We ran DFT (r2SCAN) on NiPt2 [Cmmm] and found that its mean nearest-neighbour distance is 2.659 Å, its b-axis lattice constant is 11.54 Å and its c-axis lattice parameter is 3.772 Å. When a two-dimensional structure of Sb1 Sc1 Se3 (in-plane ε_xx = ε_yy = +0.8%) is calculated with DFT (r2SCAN), the mean nearest-neighbour distance is 2.737 Å, the height difference Δz between the highest and lowest atoms is 6.477 Å, the minimum first-shell distance around Sc is 2.629 Å and the longest Sc–neighbour distance in the first coordination sphere is 2.888 Å. We ran HSE06+D3 on monoclinic Hf3 Pt1 S2 Se6 [P2/m] (uniaxially strained by +1% along [010], zero transverse strain) and found that its mean nearest-neighbour distance is 2.563 Å, its minimum first-shell distance around Pt is 2.421 Å and its longest Pt–neighbour distance in the first coordination sphere is 2.554 Å. We ran DFT (r2SCAN) on La4NiPdN4 [Cmmm] (+3.6% biaxial strain in the (001) plane, other dimensions held) and found that its mean nearest-neighbour distance is 2.217 Å, its minimum first-shell distance around Pd is 2.140 Å and its longest Pd–neighbour distance in the first coordination sphere is 2.140 Å. We ran DFT (r2SCAN) on tetragonal Hf2 Ru1 Ti1 [P4/mmm] (+1.5% biaxial (001) strain at constant perpendicular cell length) and found that its mean nearest-neighbour distance is 2.860 Å, its minimum first-shell distance around Hf is 2.812 Å and its longest Hf–neighbour distance in the first coordination sphere is 3.272 Å. We ran DFT (r2SCAN) on Hf2Co [I4/mcm] (on the lattice of Ta2Co) and found that its mean nearest-neighbour distance is 2.553 Å and its mean Hf-site bond distance (CN = 15) is 2.971 Å. When cubic Fe1 Ni3 S4 [P-43m] (+3% biaxial (001) strain at constant perpendicular cell length) is calculated with DFT (PBEsol), the mean nearest-neighbour distance is 2.166 Å, the minimum first-shell distance around Fe is 2.145 Å and the longest Fe–neighbour distance in the first coordination sphere is 2.145 Å. When monoclinic Ag2 Mg1 Mn1 O4 [P2/m] (-2.25% biaxial (001) strain at constant perpendicular cell length) is calculated with hybrid DFT (HSE06), the mean nearest-neighbour distance is 1.946 Å, the minimum first-shell distance around Ag is 2.060 Å and the longest Ag–neighbour distance in the first coordination sphere is 2.078 Å. When tetragonal Ge1 Mn1 Sn1 [I4mm] (90° spin spiral) is calculated with DFT (PBEsol), the mean nearest-neighbour distance is 2.619 Å. We ran r2SCAN+D3(BJ) on monoclinic Mo2 S6 Ti1 [Cm] (+2% biaxial (100) strain at constant perpendicular cell length) and found that its mean nearest-neighbour distance is 2.408 Å, its minimum first-shell distance around Mo is 2.382 Å and its longest Mo–neighbour distance in the first coordination sphere is 2.443 Å. When Mg2Ge2P3As [Pm] (-3% uniaxial strain along [001], other dimensions held) is calculated with DFT (r2SCAN), the mean nearest-neighbour distance is 2.350 Å, the minimum first-shell distance around Ge is 2.214 Å and the longest Ge–neighbour distance in the first coordination sphere is 2.559 Å. When tetragonal Mo7 Ni1 [P4/mmm] (in the TiMo7 lattice) is calculated with DFT (r2SCAN), the mean nearest-neighbour distance is 2.725 Å and the mean Ni-site bond distance (CN = 8) is 2.740 Å. We ran DFT (r2SCAN) on rhombohedral Ge4 Sc8 Se3 Te1 [R-3m] (in the Sc8Si4TeSe3 lattice) and found that its mean nearest-neighbour distance is 2.725 Å and its mean Ge-site bond distance (CN = 6) is 2.705 Å. We ran DFT (r2SCAN) on trigonal In3 Pt2 [P-3m1] (uniaxially strained by -4.5% along [0001], zero transverse strain) and found that its mean nearest-neighbour distance is 2.653 Å, its minimum first-shell distance around Pt is 2.625 Å and its longest Pt–neighbour distance in the first coordination sphere is 3.128 Å. We ran DFT (r2SCAN) on Sn2Cd3STe4 [C2/m] (on the lattice of Sn2Ge3STe4) and found that its mean nearest-neighbour distance is 2.913 Å and its mean Cd-site bond distance (CN = 6) is 2.987 Å. When Ge6SiC [P3m1] (-3.6% biaxial strain in the (0001) plane, other dimensions held) is calculated with DFT (r2SCAN), the mean nearest-neighbour distance is 2.218 Å, the minimum first-shell distance around C is 1.976 Å and the longest C–neighbour distance in the first coordination sphere is 1.976 Å. We ran r2SCAN+rVV10 on trigonal Mo1 S1 Te1 [P3m1] (in the TiSTe lattice) and found that its mean nearest-neighbour distance is 2.553 Å and its mean Mo-site bond distance (CN = 3) is 2.436 Å. When inverse Heusler Mn2CoAl [F-43m] (shear strain of +1.8% between the [110] and [001] directions) is calculated with DFT (PBEsol) (remark: doubtful), the mean nearest-neighbour distance is 2.420 Å, the minimum first-shell distance around Mn is 2.416 Å and the longest Mn–neighbour distance in the first coordination sphere is 2.477 Å. We ran DFT (r2SCAN) on Mn3WO6 [R-3] (-1.5% uniaxial strain along [11-20], other dimensions held) (remark: not the ground state) and found that its mean nearest-neighbour distance is 1.967 Å, its minimum first-shell distance around O is 1.928 Å and its longest O–neighbour distance in the first coordination sphere is 2.328 Å. We ran DFT (r2SCAN) on Zr6C2O [P42/mnm] (on the lattice of Ti6C2O) and found that its mean nearest-neighbour distance is 2.068 Å and its mean Zr-site bond distance (CN = 3) is 2.103 Å. We ran hybrid DFT (HSE06) on orthorhombic Al3 Ga2 N5 [Imm2] (shear strain of +4.5% between the [001] and [100] directions) and found that its mean nearest-neighbour distance is 1.888 Å, its minimum first-shell distance around Al is 1.873 Å and its longest Al–neighbour distance in the first coordination sphere is 1.915 Å. We ran DFT (r2SCAN) on Ni12AlAgCu2 [P-1] (+3% biaxial strain in the (010) plane, other dimensions held) and found that its mean nearest-neighbour distance is 2.473 Å, its minimum first-shell distance around Ag is 2.575 Å and its longest Ag–neighbour distance in the first coordination sphere is 2.634 Å. When Ag2Mo2O7 [P-1] (+2% biaxial strain in the (100) plane, other dimensions held) is calculated with hybrid DFT (HSE06), the mean nearest-neighbour distance is 1.868 Å, the minimum first-shell distance around O is 1.699 Å and the longest O–neighbour distance in the first coordination sphere is 2.057 Å. When triclinic Se4 V3 [P-1] (uniaxially strained by +2.25% along [100], zero transverse strain) is calculated with DFT (PBEsol), the mean nearest-neighbour distance is 2.467 Å, the minimum first-shell distance around Se is 2.418 Å and the longest Se–neighbour distance in the first coordination sphere is 2.736 Å. When MoO3-II [P21/m] (+3% uniaxial strain along [100], other dimensions held) is calculated with r2SCAN+rVV10, the mean nearest-neighbour distance is 1.759 Å, the minimum first-shell distance around Mo is 1.676 Å and the longest Mo–neighbour distance in the first coordination sphere is 1.948 Å. We ran DFT (r2SCAN) on monoclinic Al4 As1 Ga2 P5 [Cm] (+3% biaxial (001) strain at constant perpendicular cell length) and found that its mean nearest-neighbour distance is 2.409 Å, its minimum first-shell distance around Ga is 2.390 Å and its longest Ga–neighbour distance in the first coordination sphere is 2.475 Å. When tetragonal Ag2 Al1 Ba1 Te4 [I-42m] (in the BaAg2AlSe4 lattice) is calculated with DFT (r2SCAN), the mean nearest-neighbour distance is 2.626 Å and the mean Te-site bond distance (CN = 3) is 2.597 Å. We ran DFT (r2SCAN) on Sr2FeIr4Ge3 [P-4m2] (on the lattice of Ca2FeIr4Ge3) and found that its mean nearest-neighbour distance is 2.610 Å and its mean Sr-site bond distance (CN = 16) is 3.251 Å. We ran r2SCAN+D3(BJ) on nevskite (bismuth monoselenide) [P-3m1] (shear strain of +3% between the [11-20] and [0001] directions) and found that its mean nearest-neighbour distance is 2.914 Å, its minimum first-shell distance around Se is 2.851 Å and its longest Se–neighbour distance in the first coordination sphere is 3.107 Å. We ran rev-vdW-DF2 on monoclinic Pt2 S3 Se3 V1 [Cm] (in the SnPt2S3Se3 lattice) and found that its mean nearest-neighbour distance is 2.459 Å and its mean V-site bond distance (CN = 6) is 2.496 Å. When tetragonal tin dioxide [P42/mnm] (in the TiO2 lattice) is calculated with DFT (PBEsol), the mean nearest-neighbour distance is 1.951 Å and the mean Sn-site bond distance (CN = 6) is 1.958 Å. We ran DFT (r2SCAN) on tetragonal Ag2 Cd1 Ge1 Te4 [I-42m] (uniaxially strained by -4.5% along [100], zero transverse strain) and found that its mean nearest-neighbour distance is 2.656 Å, its minimum first-shell distance around Te is 2.597 Å and its longest Te–neighbour distance in the first coordination sphere is 2.827 Å.